Calculated properties

C15H17N5S2 (space group P-1) / r2SCAN+rVV10 / ΔE_hull 202 meV atom⁻¹ / E_coh per atom 4.78 eV/atom / ρ 1.48 g cm⁻³